Computed values

the gas-phase protolysis CrO2Cl2 + HN(CH3)2 → CrO2(N(CH3)2)Cl + HCl
functional: ωB97X-D3(BJ)
Cr-Cl distance (reacting bond in the first reactant): 2.11 Å
Cr-Cl Mayer bond order (reacting bond in the first reactant): 1.05
Hirshfeld charge on the Cr in the first reactant: 0.70 e
H-N distance (reacting bond in the second reactant): 1.01 Å
H-N Mayer bond order (reacting bond in the second reactant): 0.98